DFT results

r2SCAN on HSE06 geometries predicts that C on Si's site next to interstitial Cr in diamond cubic Si (Fd-3m) (charge 0, spin 2, about Cs symmetry, nucleus: Si with 1 C at 1.91 Å and 3 Si at 2.37 to 2.42 Å, 3.8 Å from the atom with the most spin) has a net unpaired spin inside the atomic Voronoi polyhedron of 0.024 electrons.
HSE06 gives interstitial Fe in 4H-SiC (P63mc) (4H polytype, charge -1, spin 1/2, about C1 symmetry, nucleus: Fe with 4 C at 1.98 to 2.02 Å and 6 Si at 2.19 to 2.27 Å, part of the defect and with the most spin) a net unpaired spin inside the atomic Voronoi polyhedron of 1.021 electrons, a s-orbital spin population in the atom's PAW sphere of 0.005 electrons, an atomic p spin population ρp (PAW sphere) of 0.018 electrons and a d-orbital spin population in the atom's PAW sphere of 0.988 electrons.